Calculated properties

Calculations on FeSeO4 in #63 with PBEsol (remark: not the ground state) yield a volume of 10.8 Å³ per atom.